| Crystal | Case | Theory | Result |
|---|---|---|---|
| second intermediate in the aqueous cleavage of the Ta-N bond of TaO(OH)2-NHTaO(OH)2 (a cluster model of the oxidised surface of a nitride of Ta) by HF2⁻ | 3 further explicit waters, etchant at 1 mol/L, a path on which the metal first binds the new group; at this point: with the bond whole and a new group other than water on the metal | B3LYP-D4/C-PCM | Ta-N distance (bond to the leaving group) 2.231 Å |
| the gas-phase protolysis Ta(N(CH3)2)5 + N2H4 → Ta(N(CH3)2)4(NH2NH) + HN(CH3)2 | - | ωB97X-D3(BJ) | Ta-N distance (reacting bond in the first reactant) 2.02 Å; Ta-N Mayer bond order (reacting bond in the first reactant) 1.10; Hirshfeld charge on the Ta in the first reactant 0.73 e; H-N distance (reacting bond in the second reactant) 1.02 Å; H-N Mayer bond order (reacting bond in the second reactant) 0.99 |